Calculations on HfTaTi2O8 [Pmmm] (-0.5% biaxial strain in the (001) plane) with r2SCAN meta-GGA yield a density of states within about 0.4 eV of the Fermi level of 0.350 states/eV per atom, a spin polarisation near the Fermi level of 51.65 %, a largest spin moment on one atom of 0.473 μB, an energy relative to the unstrained cell of 1.213 meV/atom and a mean in-plane stress, positive in tension of -3.053 GPa.
Calculations on NbNi9Al2 [P4/mmm] with GGA-PBE (remark: doubtful) yield a density of states within about 0.4 eV of the Fermi level of 0.501 states/eV per atom.
With vdW-DF-C09, we obtain for LiC12 [P6/mmm] (+2.4% uniaxial strain along [1-100], other dimensions held) a density of states within about 0.4 eV of the Fermi level of 0.128 states/eV per atom.
With GGA-PBE, we obtain for Al<sub>4</sub>Co<sub>2</sub>RhRu [Pmm2, No. 25] (uniaxially strained by +1.6% along [010]) a density of states within about 0.4 eV of the Fermi level of 0.393 states/eV per atom.
With GGA-PBEsol, we obtain for Cr<sub>4</sub>Mo<sub>4</sub>CN<sub>7</sub> [P3m1, No. 156] (remark: doubtful) a density of states within about 0.4 eV of the Fermi level of 0.582 states/eV per atom.
With RPBE, we obtain for VTa2NbS8 [Pmmm] a density of states within about 0.4 eV of the Fermi level of 0.525 states/eV per atom, a spin polarisation near the Fermi level of 20.91 % and a largest spin moment on one atom of 1.276 μB.
Calculations on Si<sub>6</sub>CGe<sub>5</sub> [P3m1, No. 156] ((0001) in-plane biaxial strain of -0.8%) with GGA-PBE yield a density of states within about 0.4 eV of the Fermi level of 0.082 states/eV per atom, an energy relative to the unstrained cell of 1.634 meV/atom and a mean in-plane stress, positive in tension of -1.548 GPa.
With PBE+D3(BJ), we obtain for Ga2InB3N6 [P3m1] a density of states within about 0.4 eV of the Fermi level of 0.218 states/eV per atom.
Calculations on NbWAl10 [P312] (+3% biaxial strain in the (0001) plane) with r2SCAN meta-GGA yield a density of states within about 0.4 eV of the Fermi level of 0.287 states/eV per atom, an energy relative to the unstrained cell of 21.67 meV/atom and a mean in-plane stress, positive in tension of 6.957 GPa.
With r2SCAN meta-GGA, we obtain for V<sub>2</sub>PBr [Amm2, No. 38] (at p = 5 GPa) a density of states within about 0.4 eV of the Fermi level of 0.711 states/eV per atom.
With GGA-PBEsol, we obtain for NbTa<sub>2</sub>P<sub>3</sub> [P-62c, No. 190] a density of states within about 0.4 eV of the Fermi level of 0.373 states/eV per atom, a shear modulus (Hill average) of 53.94 GPa, a Young's modulus (Hill average) of 146.0 GPa, an elastic constant C11 of 205.7 GPa, an elastic constant C12 of 142.9 GPa and an elastic constant C13 of 130.9 GPa.
Calculations on Ta2NbN3 [P-62m] with AM05 yield a density of states within about 0.4 eV of the Fermi level of 0.081 states/eV per atom.
Calculations on NbTe [P63/mmc] with WC yield a density of states within about 0.4 eV of the Fermi level of 0.703 states/eV per atom.
Calculations on Pt<sub>8</sub>Mn<sub>5</sub>Fe<sub>3</sub> [Amm2, No. 38] with GGA-PBEsol (remark: not the ground state) yield a density of states within about 0.4 eV of the Fermi level of 0.885 states/eV per atom, a spin polarisation near the Fermi level of -10.66 % and a largest spin moment on one atom of 3.607 μB.
Calculations on AlGaBiInSb<sub>4</sub> [Aem2, No. 39] with r2SCAN meta-GGA yield a density of states within about 0.4 eV of the Fermi level of 0.197 states/eV per atom and an energy relative to the I-4 order of -0.576 meV/atom.
Calculations on AlWZrC [P-3m1, No. 164] (P3m1 ordering, 0% unlike pairs) with r2SCAN meta-GGA yield a density of states within about 0.4 eV of the Fermi level of 0.347 states/eV per atom and an energy relative to the P-6m2 order of 34.04 meV/atom.